Simulation summary

compound & theory & remark & energy of reaction with all species adsorbed separately [eV] \\
\hline
reaction ZrCp2Cl2* + Al(C2H5)3* → Al(C2H5)3Cl* + ZrCp2Cl* on Al-terminated D023-ZrAl3(110) & r2SCAN+rVV10//rev-vdW-DF2 & this method puts whole depositions too far uphill & 0.10 \\
reaction of adsorbed Hf(NH$_2$)Br$_4$ to give adsorbed Hf(HBr)(NH)Br$_3$ on a slab of HfN(100) terminated by Hf/N & RPBE//rev-vdW-DF2 & this method puts whole depositions too far uphill & 1.67 \\